{"formula": "Nb2CN", "sg": "R-3m", "case": "(11-20) surface, 9.5 Å film", "xc": "PBEsol", "remark": "doubtful: it includes the strain energy of another functional's geometry", "surface energy [J/m2]": 2.8}
{"formula": "(10-10)-oriented hcp Al surface", "sg": "No. 194", "case": "4.9 Å slab", "xc": "PBE", "surface energy [J/m2]": 0.7, "lab value": "Al (fcc, Fm-3m): mean surface energy = 1.14 J/m²"}
{"formula": "6R-CaSi2", "sg": "R-3m", "case": "(11-20) surface, 5.8 Å film", "xc": "PET-MAD-S 1.6 (machine-learned potential)", "surface energy [J/m2]": 0.8}
{"formula": "(11-20)-oriented δ-WN surface", "case": "11.5 Å slab", "xc": "PBE", "surface energy [J/m2]": 1.7}
{"formula": "(111)-oriented cubic Ti3Sn surface", "sg": "No. 221", "case": "4.8 Å slab", "xc": "PET-OMAD-S (machine-learned potential)", "surface energy [J/m2]": 1.5}
{"formula": "(11-20)-oriented 2H-ScCuO2 surface", "sg": "No. 194", "case": "6.4 Å slab", "xc": "rigid-ion Morse (force field)", "surface energy [J/m2]": 1.1}
{"formula": "(010)-oriented orthorhombic GaAl2P3 surface", "sg": "No. 44", "case": "5.8 Å slab", "xc": "r²SCAN", "remark": "doubtful: it includes the strain energy of another functional's geometry", "surface energy [J/m2]": 1.1}
{"formula": "(110)-oriented cubic Ba2YTaO6 surface", "case": "6.0 Å slab", "xc": "r²SCAN", "remark": "doubtful: it includes the strain energy of another functional's geometry", "surface energy [J/m2]": 1.4}
{"formula": "(001)-oriented monoclinic ZrO2 surface", "case": "10.4 Å slab", "xc": "PBEsol", "surface energy [J/m2]": 1.5, "lab value": "ZrO2 (monoclinic, P21/c): mean surface energy = 3.4 J/m² (surface enthalpy, anhydrous surface, averaged over facets, calorimetry on nanoparticles)"}
{"formula": "(11-20)-oriented wurtzite InSb surface", "sg": "No. 186", "case": "4.7 Å slab", "xc": "PBEsol", "surface energy [J/m2]": 0.4}
{"formula": "(100)-oriented orthorhombic Cd2ZnTe3 surface", "sg": "No. 44", "case": "4.5 Å slab", "xc": "PBE", "remark": "doubtful: it includes the strain energy of another functional's geometry", "surface energy [J/m2]": 0.2}
{"formula": "Pd4Se", "sg": "P-421c", "case": "(001) surface, 11.3 Å film", "xc": "r²SCAN", "surface energy [J/m2]": 1.3}
{"formula": "(001)-oriented orthorhombic Ta2HfSi6 surface", "sg": "No. 21", "case": "19.9 Å slab", "xc": "MACE-MPA-0 (machine-learned potential)", "surface energy [J/m2]": 1.9}
{"formula": "(010)-oriented monoclinic Zr2CoP surface", "sg": "No. 11", "case": "7.3 Å slab", "xc": "RPBE", "remark": "doubtful: it includes the strain energy of another functional's geometry", "surface energy [J/m2]": 1.9}
{"formula": "(101)-oriented tetragonal PdPb2 surface", "sg": "No. 140", "case": "6.8 Å slab", "xc": "r2SCAN+SOC", "remark": "doubtful: it includes the strain energy of another functional's geometry", "surface energy [J/m2]": 0.5}
{"formula": "(11-20)-oriented rhombohedral In5N2As3 surface", "sg": "No. 160", "case": "5.9 Å slab", "xc": "PBEsol", "surface energy [J/m2]": 0.5}
{"formula": "MoGaSi", "sg": "P3212", "case": "(0001) surface, 6.6 Å film", "xc": "PBE", "surface energy [J/m2]": 2.0}
{"formula": "(10-11)-oriented trigonal SiC2 surface", "sg": "No. 164", "case": "11.9 Å slab", "xc": "rev-vdW-DF2", "remark": "doubtful: it includes the strain energy of another functional's geometry", "surface energy [J/m2]": 2.4}
{"formula": "(010)-oriented M'-YTaO4 surface", "sg": "No. 13", "case": "10.8 Å slab", "xc": "PBE", "remark": "doubtful: it includes the strain energy of another functional's geometry", "surface energy [J/m2]": 0.6}
{"formula": "(100)-oriented tetragonal ScAuGe surface", "sg": "No. 129", "case": "11.9 Å slab", "xc": "PW91", "remark": "doubtful: it includes the strain energy of another functional's geometry", "surface energy [J/m2]": 0.8}
{"formula": "ω-Zr", "sg": "P6/mmm", "case": "(0001) surface, 14.5 Å film", "xc": "PBEsol", "surface energy [J/m2]": 2.2, "lab value": "Zr (α (hcp), P63/mmc): mean surface energy = 1.9 J/m²"}
{"formula": "(110)-oriented tetragonal TaVC2 surface", "sg": "No. 123", "case": "8.7 Å slab", "xc": "PBE", "surface energy [J/m2]": 1.3}
{"formula": "GaAl2PAs2", "sg": "Imm2", "case": "(010) surface, 6.0 Å film", "xc": "PBE+D3(BJ)", "surface energy [J/m2]": 1.1}
{"formula": "(10-11)-oriented rhombohedral Sb surface", "sg": "No. 166", "case": "14.4 Å slab", "xc": "PBEsol", "remark": "doubtful: it includes the strain energy of another functional's geometry", "surface energy [J/m2]": 0.5}